{"formula": "hafnium zirconium sulfide Hf₂ZrS₆", "case": "2D sheet, -0.75% biaxial strain in its plane", "xc": "DFT (PBEsol)", "orientationally averaged effective hole mass (harmonic average) [m_e]": 0.235, "strain energy Es [meV atom⁻¹]": 1.502, "average in-plane stress (tensile positive) [N/m]": -0.753}
{"formula": "tetragonal lanthanum palladium antimonide LaPd₂Sb₂", "sg": "P4/nmm", "case": "+3.38% shear strain between [110] and [001]", "xc": "DFT (PBE)", "remark": "doubtful: the cells may differ in a second way, such as a distortion that only some of them made, so their differences needn't come from the stated change", "average nearest-neighbor distance ⟨dNN⟩ [Å]": 2.795, "minimum distance from Pd to its nearest neighbors [Å]": 2.617, "distance from palladium to the furthest atom in its first coordination sphere [Å]": 2.712}
{"formula": "rhombohedral ordered Ga₀.₅Al₁.₅O₃", "sg": "R3", "xc": "DFT (PBEsol)", "average volume per atom [Å3/atom]": 9}
{"formula": "NaLiTe2", "sg": "P63/mmc", "case": "+0.75% biaxial strain in the (0001) plane", "xc": "PBEsol+D3(BJ)", "remark": "doubtful", "electronic density of states near the Fermi level (within about 0.2 eV) [states/eV per atom]": 0.055}
{"formula": "orthorhombic B₃N₂P", "sg": "Imm2", "case": "+1.6% uniaxial strain along [100]", "xc": "PET-OMAD-S (machine-learned potential)", "average volume per atom [Å3/atom]": 8}
{"formula": "rhombohedral chromium selenide Cr₂Se₃", "sg": "R3̄", "xc": "MACE-MPA-0 (machine-learned potential)", "lowest q = 0 optical phonon frequency ν_opt (minus sign if imaginary) [cm-1]": 96.62}
{"formula": "CsCl-type BrCs", "sg": "Pm3̄m", "xc": "DFT-LDA", "calculated E_gap [eV]": 4.6, "experiment": "band gap = 7.3 eV"}
{"formula": "orthorhombic GeO₄Pb", "sg": "Cmmm", "xc": "SevenNet-0 (machine-learned potential)", "average volume per atom [Å3/atom]": 12}
{"formula": "orthorhombic ordered Zr₀.₅Ti₀.₅Si₂", "sg": "F222", "case": "at 2.5 GPa", "xc": "DFT (PBE)", "electronic density of states near the Fermi level (within about 0.2 eV) [states/eV per atom]": 0.358}
{"formula": "LuNbC2", "sg": "R-3m", "xc": "DFT (PBE)", "heat of formation [eV atom⁻¹]": -0.6}
{"formula": "rhombohedral hafnium titanium selenide Hf₂TiSe₆", "sg": "R3̄", "case": "+1.2% uniaxial strain along [11-20]", "xc": "PBE+D3(BJ)", "remark": "doubtful", "electronic density of states near the Fermi level (within about 0.2 eV) [states/eV per atom]": 0.129}
{"formula": "tetragonal tungsten rhenium oxide WReO₆", "sg": "I4/mmm", "xc": "r2SCAN meta-GGA", "remark": "doubtful: it includes the strain energy of another functional's geometry", "relative energy vs. P4/mbm ordering [meV atom⁻¹]": 0.738}
{"formula": "tetragonal intermetallic CoAl₄", "sg": "I4/m", "case": "+1.6% uniaxial strain along [001]", "xc": "DFT (PBE)", "electronic density of states near the Fermi level (within about 0.2 eV) [states/eV per atom]": 0.464}
{"formula": "tetragonal barium titanium tin oxide Ba₂TiSnO₆", "sg": "P4/mmm", "xc": "rVV10", "D_calc [g/cm^3]": 6.418, "average nearest-neighbor distance ⟨dNN⟩ [Å]": 2.192, "a-axis length [Å]": 4.118, "length of lattice vector c [Å]": 8.196, "mean bond length between the Ba site and its 8 nearest neighbours [Å]": 2.886}
{"formula": "Ca5ZnO6", "sg": "P-6m2", "case": "+3% biaxial strain in the (0001) plane", "xc": "DFT (PBE)", "calculated E_gap [eV]": 2.2}
{"formula": "trigonal yttrium scandium nitride YSc₂N₃", "sg": "P3̄m1", "case": "-2% uniaxial strain along [0001]", "xc": "DFT (PBEsol)", "lowest q = 0 optical phonon frequency ν_opt (minus sign if imaginary) [cm-1]": 161.3}